We ran HSE06 on r2SCAN geometries on a Ga atom (neighbours O at 1.82, 1.83 and 1.91 Å; nearest metal Zn at 2.96 Å; 1.91 Å from the defect) with the most spin in its sphere at an O vacancy (charge +1; the missing O was bonded to 1 In, 2 Ga and 1 Zn; nearest metals Ga at 1.9 Å, Ga at 2.1 Å, In at 2.3 Å, Zn at 2.5 Å and Ga at 2.9 Å) in low-density amorphous structure of InGaZnO₄ at 4.75 grams per cubic centimetre (remark: a learned potential made the glass; this form is never the stable one in HSE06) and found that its s-like net spin within the atom's PAW radius is 0.124 electrons, its np↑ − np↓ within the atomic PAW sphere is 0.103 electrons and its l = 2 spin population in the atom's PAW augmentation sphere is 0.007 electrons.
We ran rev-vdW-DF2//r2SCAN+rVV10 on the etch reaction LiF(s) + Hacac(g) → Li(acac)(g) + HF(g) of bulk solid LiF in Fm-3m (remark: only r2SCAN+rVV10 has a lab check's verdict) and found that its ΔE_overall per atom removed is 2.11 eV.
When the gas-phase reaction Nb(OMe)5 + H2O → Nb(OH)(OMe)4 + MeOH is calculated with transition-state theory on ωB97M-V//PBE0-D3(BJ) (remark: not checked against measurements; the saddle lies below the separated products; the reactants first form a complex; the barrier from the reactants' complex may be much higher), the log10 of the pseudo-first-order rate constant in s⁻¹ at 100 Pa of co-reactant and 200 °C is 3.3, the log10 of the pseudo-first-order rate constant in s⁻¹ at 100 Pa of co-reactant and 300 °C is 3.0 and the log10 of the pseudo-first-order rate constant in s⁻¹ at 100 Pa of co-reactant and 400 °C is 2.8.
We ran PBE0-D4//rev-vdW-DF2 on the sublimation Cu2(C9H19N2O)2(s) → Cu2(C9H19N2O)2(g) (C9H19N2O has SMILES CCOC(=NC(C)C)[N-]C(C)C) (molecular crystal, space group P21/c, 2 formula units per primitive cell) (remark: the same calculation in rev-vdW-DF2 missed its lab check on differences between like compounds) and found that its ΔE_sub (static, no vibrations) is 133.2 kJ mol⁻¹, its sublimation enthalpy ΔH_sub at 298 K is 129.0 kJ mol⁻¹ and its D4 dispersion contribution to the static sublimation energy is 155.2 kJ mol⁻¹.
We ran ωB97M-V without VV10//ωB97X-D3(BJ) on gaseous Fe(CO)(NO) (name: carbonyl(nitrosyl)iron) (remark: spin-contaminated) and found that its dipole moment is 3.49 D.
When an O atom (bonded to 3 In and 1 Zn; to 2 In and 2 Zn without the defect; 2.50 Å from the defect) at an O vacancy (charge +2; the missing O was bonded to 2 In and 2 Zn; nearest metals Zn at 1.9 Å, In at 2.2 Å, In at 2.3 Å, Zn at 2.6 Å and Ga at 3.2 Å) in amorphous In-Ga-Zn-O (In:Ga:Zn = 5:1:6) is calculated with HSE06 on r2SCAN geometries (remark: such values missed their lab check; a learned potential made the glass; the sign means little, as η is near 1), the nuclear quadrupole coupling constant C_Q of ¹⁷O is 2.38 MHz.
When a surface Rh atom (bonded to H and 9 Rh, and to B of the adsorbate; 0.1 Å above the adsorbate-free surface's top heavy atom; one of 3 alike) beside intact adsorbed BH3 on pristine rhodium (111) substrate (coverage 1.01 per nm²) is calculated with RPBE ΔSCF on r2SCAN+rVV10 geometries (remark: its lab check passed, but had no case like this), the binding energy of the Rh 3d5/2 photoemission line (zero at the Fermi level, calibrated using one measured line) is 307.15 eV and the ΔBE(Rh 3d5/2) vs. the substrate peak is -0.07 eV.
When P replacing Ga (P_Ga) in zinc-blende gallium arsenide (charge +1, 1 unpaired electron, no free-carrier scattering, 1e20 defects/cm³) is calculated with r2SCAN + T-matrix and Boltzmann transport (remark: this method missed its lab check on dopants that give free carriers; the defect's scattering is probably a little low; leaves out scattering by the defect's spin or reorientation), the mean inverse phonon lifetime at 0.5 THz from defect-induced force-constant changes alone is 0.52 ns⁻¹, the mean inverse phonon lifetime at 1 THz from defect-induced force-constant changes alone is 18 ns⁻¹, the mean inverse phonon lifetime at 1.5 THz from defect-induced force-constant changes alone is 180 ns⁻¹, the mean inverse phonon lifetime at 2 THz from defect-induced force-constant changes alone is 91 ns⁻¹, the mean inverse phonon lifetime at 3 THz from defect-induced force-constant changes alone is 34 ns⁻¹ and the mean inverse phonon lifetime at 4 THz from defect-induced force-constant changes alone is 41 ns⁻¹.
We ran optB88-vdW//rev-vdW-DF2 on the surface reaction HCO_ads → CH_ads + O_ads on single-crystal W(110) (remark: the same calculation in rev-vdW-DF2 missed its lab check) and found that its forward barrier Ea,fwd, referenced to the adsorbed reactant is 0.15 eV.
We ran DFT-r2SCAN on an O atom (bonded to 1 In and 3 Ga; 2.67 Å from the defect) at interstitial H (charge +1; as a hydroxyl; nearest metals Ga at 2.4 Å, Ga at 2.5 Å, In at 2.5 Å, In at 2.6 Å and Ga at 3.1 Å) in a-InGaO (In:Ga = 1:1) (remark: not checked against measurements; a learned potential made the glass; without the cell's charged background, about 0.2 eV higher per unit of positive charge; with the core hole its sign may differ) and found that its initial-state oxygen 1s core-electron binding energy minus its mean value in the film without defects is 0.28 eV and its ΔEB(O 1s, initial state) with respect to the same site in the defect-free cell is 0.08 eV.
When an O atom (bonded to 1 Ga and 2 Zn; 3.83 Å from the defect) at interstitial H (charge +1; as a hydroxyl; nearest metals Ga at 2.4 Å, Ga at 2.6 Å, Zn at 2.6 Å, Zn at 2.6 Å and Zn at 2.6 Å) in a-GaZnO (Ga:Zn = 1:1) is calculated with DFT-r2SCAN (remark: not checked against measurements; a learned potential made the glass; includes a lasting rearrangement of the glass; without the cell's charged background, about 0.2 eV higher per unit of positive charge; with the core hole its sign may differ), the initial-state oxygen 1s core-electron binding energy minus its mean value in the film without defects is -0.38 eV and the ΔEB(O 1s, initial state) with respect to the same site in the defect-free cell is -0.01 eV.
We ran r2SCAN+rVV10 on RuO4 adsorbed on a full inhibitor layer of methanethiol (bound by MeSH → CH3S* + ½ H2; 6.3 per nm²) on clean (0001) surface of ruthenium (1.57 nm² cell) (remark: the adsorbed precursor is ionized, so this holds only at about one per cell) and found that its d(Ru_mol···H_inh), shortest is 2.94 angstrom, its precursor Ru height above the top non-hydrogen atom of the undisturbed layer is 1.9 angstrom and its total Bader charge of the adsorbed molecule is -0.87 e.
When Ti-doped polar orthorhombic ZrO₂ (Pca2₁) with Ti on 6.25% of cation sites ((001) film at -3% biaxial strain, one quasi-random Zr30Ti2O64 cell) is calculated with DFT-PBEsol (remark: not checked against measurements), the average low-frequency dielectric constant at constant strain is 25.5, the through-thickness static dielectric constant at fixed strain is 27.8, the mean electronic dielectric constant is 5.68, the static relative permittivity εr along the long axis a at constant strain is 22.0, the static dielectric tensor component ε22 at constant strain is 26.7 and the polar-axis (c) static dielectric constant, strain-clamped is 27.8.
When the reaction of H₃O⁺(aq) with the TiO₂ model cluster Ti(OH)₂F-OTi(OH)₃ that hydrolyzes the Ti–O bond (3 further explicit waters, etchant at 1 mol/L, hydrolysis) is calculated with LC-ωPBE-D3(BJ)/SMD//B3LYP-D4 (remark: this method missed its lab check; the metal has fewer neighbors than in many solids, so may react far more easily than its film; the metal may hold too few waters; ωB97M-V's barriers on metals are below measured ones; forms with a further bridge, which can be much lower, were left out), the ΔG‡ at 25 °C (maximum rise in G from the reactants or any prior minimum) is 35.4 kJ mol⁻¹ and the lg(k/s⁻¹) per bond from Eyring theory at 25 °C and c(etchant) = 1 mol/L is 6.6.
We ran ωB97M-V/SMD//B3LYP-D4 with no outer waters on [Ti(C₄H₃O₆)(OH)₂(H₂O)]- in aqueous media (distorted octahedral, singlet, ligand bound by 1 alcohol O and 2 carboxyl O, protonated at alcohol O; ligand, in any protonation state: L-tartrate) and found that its HOMO energy level (E_HOMO) is -9.585 eV, its LUMO energy (may be a diffuse state) is 0.508 eV, its ΔG_solv (implicit solvent) is -308.0 kJ mol⁻¹ and its dipole moment in the center-of-mass frame is 7.03 D.
When hydroxyl-terminated anatase TiO₂(001) (4.7 μ1-OH nm⁻²) after HCl adsorption at 3.1 nm⁻² (1.28 nm² cell) is calculated with r2SCAN+rVV10, the vacuum-level shift ΔE_vac from the unmodified surface, with the slab-interior potential as reference is 0.16 eV.